First-principles data

1. baddeleyite (ZrO<sub>2</sub>), oxygen-site selenium, charge +3, spin 1/2, on the O site with 3 Zr at a mean 2.09 Å, about C1 symmetry, nucleus: Zr with 7 O at 2.03 to 2.30 Å and 1 Se at 3.54 Å, 3.54 Å from the atom with the most spin: r²SCAN on HSE06 geometries (remark: this charge is never the stable one; the sign means little, as η is near 1) ⁹¹Zr quadrupole coupling constant C<sub>Q</sub> 25.7 MHz